Simulation summary

r2SCAN-L predicts that a neutral native magnesium interstitial (Mg_i) in triclinic MgAu8Al2 in P-1 (33-atom cell) has a N(E) within ~0.4 eV of E_F of 0.234 states/eV per atom.

r2SCAN+SOC gives tin at the silicon position (Sn_Si) in monoclinic Y4SiPTe2 in P2/m (1 in 4) a N(E) within ~0.4 eV of E_F of 0.278 states/eV per atom.

DFT-PBEsol gives gold at the nickel position (Au_Ni) in rhombohedral Mg2Ni3B in R-3m (1 in 12) a N(E) within ~0.4 eV of E_F of 0.447 states/eV per atom.

rev-vdW-DF2 predicts that tetragonal Y2Cu3GaGe4 in P-4m2 has a N(E) within ~0.4 eV of E_F of 0.235 states/eV per atom.

optB88-vdW gives a neutral nickel antisite on the platinum site (Ni_Pt) (next to 7 Al and 1 Ni) in orthorhombic Pt3NiCuAl7 in Amm2 (24-atom cell) a N(E) within ~0.4 eV of E_F of 0.390 states/eV per atom.

BEEF-vdW gives nickel at the platinum position (Ni_Pt) (4-fold site) in orthorhombic Y2Pt3CuGe4 in C222 (1 in 9) (remark: doubtful: it relaxed to a cell whose proportions differ from the given one's by over 8%) a N(E) within ~0.4 eV of E_F of 0.478 states/eV per atom.

r2SCAN+SOC predicts that a neutral selenium monovacancy (V_Se) (next to 3 Pt) in trigonal TaPtS2Se2 in P3m1 (24-atom cell) has a N(E) within ~0.4 eV of E_F of 0.374 states/eV per atom.

LAK predicts that trigonal Mg14AlSn in P312 has a N(E) within ~0.4 eV of E_F of 0.403 states/eV per atom.